{"compound": "Ca₈O₁₀SnZn", "space_group": "R3̄m, no. 166", "method": "GGA-PBE", "V/N [Å³/atom]": 14.0}
{"compound": "Zn2BiBr", "space_group": "R3m", "method": "PBE+D3(BJ)", "min. optical phonon freq. at Γ (imag. as negative) [1/cm]": 10.82}